{"compound": "orthorhombic Sc2InN3(0 1 0) surface", "space_group": "Pmmn", "system": "4.5 Å thick film", "method": "hybrid DFT (HSE06)", "mean distance to the closest neighbouring atom [Å]": 2.170, "film thickness measured between the outermost atomic centers [Å]": 2.395, "shortest interatomic contact [Å]": 2.100}
{"compound": "monoclinic TiNbSi4(1 0 0) surface", "space_group": "C2/m", "system": "20.4 Å thick film", "method": "DFT (r2SCAN)", "mean distance to the closest neighbouring atom [Å]": 2.515, "film thickness measured between the outermost atomic centers [Å]": 18.98, "shortest interatomic contact [Å]": 2.354}
{"compound": "rhombohedral NaSmTe2(11-20) surface", "space_group": "R-3m", "system": "4.5 Å thick film", "method": "DFT (PBEsol)", "mean distance to the closest neighbouring atom [Å]": 3.017, "film thickness measured between the outermost atomic centers [Å]": 2.617, "shortest interatomic contact [Å]": 2.990}
{"compound": "monoclinic TiSiO4(0 1 0) surface", "space_group": "P2_1/c", "system": "8.8 Å thick film", "method": "hybrid DFT (HSE06)", "mean distance to the closest neighbouring atom [Å]": 1.750, "film thickness measured between the outermost atomic centers [Å]": 8.392, "shortest interatomic contact [Å]": 1.688}
{"compound": "orthorhombic Co6Ni3Cu(0 1 0) surface", "space_group": "Amm2", "system": "12.3 Å thick film", "method": "DFT (r2SCAN)", "mean distance to the closest neighbouring atom [Å]": 2.417, "film thickness measured between the outermost atomic centers [Å]": 11.02, "shortest interatomic contact [Å]": 2.363}
{"compound": "LiSrBi", "space_group": "P4/nmm", "system": "(100) surface, 4.8 Å film", "method": "DFT (PBEsol)", "mean distance to the closest neighbouring atom [Å]": 2.908, "film thickness measured between the outermost atomic centers [Å]": 2.266, "shortest interatomic contact [Å]": 2.782}
{"compound": "rhombohedral La2AuAl6Ge4(10-11) surface", "space_group": "R-3m", "system": "3.7 Å thick film", "method": "DFT (r2SCAN)", "mean distance to the closest neighbouring atom [Å]": 2.573, "film thickness measured between the outermost atomic centers [Å]": 5.071, "shortest interatomic contact [Å]": 2.417}
{"compound": "tetragonal Ti2V2Mn(1 1 0) surface", "space_group": "I4/mmm", "system": "4.3 Å thick film", "method": "DFT (r2SCAN)", "remark": "doubtful", "mean distance to the closest neighbouring atom [Å]": 2.467, "film thickness measured between the outermost atomic centers [Å]": 2.424, "shortest interatomic contact [Å]": 2.280}
{"compound": "Ir2CoZn", "system": "film, in (110) orientation,, thickness ≈ 8 Å, Ru substituted for the outermost Co", "method": "DFT (PBEsol)", "mean distance to the closest neighbouring atom [Å]": 2.537, "out-of-plane distance between the outermost atoms [Å]": 6.319, "first-neighbor distance from a substitutional site to the film's host atoms [Å]": 2.527}
{"compound": "monoclinic Nb2Mo3Se10", "space_group": "Cm", "system": "nanosheet, 2 ML", "method": "r2SCAN+D3(BJ)", "mean distance to the closest neighbouring atom [Å]": 2.543, "out-of-plane distance between the outermost atoms [Å]": 9.805, "average interlayer spacing [Å]": 6.405}
{"compound": "tetragonal Si2C(1 1 0) surface", "space_group": "I4_1/amd", "system": "8.0 Å thick film", "method": "DFT (r2SCAN)", "mean distance to the closest neighbouring atom [Å]": 1.851, "film thickness measured between the outermost atomic centers [Å]": 6.498, "shortest interatomic contact [Å]": 1.720}
{"compound": "monoclinic InGa2Te3", "space_group": "Cm", "system": "nanosheet, 2 ML", "method": "r2SCAN+D3(BJ)", "mean distance to the closest neighbouring atom [Å]": 2.617, "out-of-plane distance between the outermost atoms [Å]": 13.14, "average interlayer spacing [Å]": 7.646}
{"compound": "trigonal LaYGa2Al2(11-20) surface", "space_group": "P-3m1", "system": "6.4 Å thick film", "method": "DFT (r2SCAN)", "mean distance to the closest neighbouring atom [Å]": 2.732, "film thickness measured between the outermost atomic centers [Å]": 4.528, "shortest interatomic contact [Å]": 2.520}
{"compound": "monoclinic CaIn3Bi2(0 0 1) surface", "space_group": "C2/c", "system": "13.4 Å thick film", "method": "DFT (PBEsol)", "mean distance to the closest neighbouring atom [Å]": 3.097, "film thickness measured between the outermost atomic centers [Å]": 11.66, "shortest interatomic contact [Å]": 2.939}
{"compound": "tetragonal BaMnPF(1 0 0) surface", "space_group": "P4/nmm", "system": "5.9 Å thick film", "method": "DFT (r2SCAN)", "mean distance to the closest neighbouring atom [Å]": 2.426, "film thickness measured between the outermost atomic centers [Å]": 4.303, "shortest interatomic contact [Å]": 2.294}
{"compound": "SrInP", "system": "film, in (100) orientation,, ~7 Å thick, indexed on the ordered crystal's axes, outermost Sr replaced by Ca", "method": "DFT (PBEsol)", "mean distance to the closest neighbouring atom [Å]": 2.602, "out-of-plane distance between the outermost atoms [Å]": 5.636, "first-neighbor distance from a substitutional site to the film's host atoms [Å]": 2.663}